Task: estimate the PBEsol result for the (110) surface of Y2CuGa [Fm-3m] (12.3 Å film).
Answer: work function 3.5 eV